DFT results

Within HSE06 ΔSCF on r2SCAN+rVV10 geometries, a Ru atom (bonded to 10 C, and to Hf of the surface) of intact adsorbed RuCp2 on F-terminated amorphous HfO₂ (6.7 F nm⁻²) (coverage 0.84 per nm²) (remark: its lab check passed, but had no case like this; one small patch, and a learned potential made the glass; the surface is metastable, as it has a lower form; its calibration, in a metal, may not carry over; less sure for a transition metal in a compound) is found to have a Ru 3d5/2 binding energy (referenced to the vacuum level of the adsorbate-free surface, calibrated to one measured line) of 286.30 eV.